Simulation summary

CaAuMnSi2 [I-4m2] / N12 / theoretical band gap: 0.0 eV